DFT results

r²SCAN predicts that InAs (#216) (under negative hydrostatic pressure) has a volume change (at 12% mean linear strain) of 40.5 %, a volume change (at 14% mean linear strain) of 48.2 %, a volume change (at 16% mean linear strain) of 56.1 % and a volume change (at 18% mean linear strain) of 64.3 %.
r²SCAN gives an ordered alloy with Cu on 1 of 16 W sites in W (Im-3m) (neutral W15Cu cell of symmetry Pm-3m, in tension along [100], other stresses relaxed) a volume change (at 13.8% tensile strain) of 4.0 %, a volume change (at 15% tensile strain) of 4.1 %, a volume change (at 16.2% tensile strain) of 4.0 % and a volume change (at 17.5% tensile strain) of 4.0 %.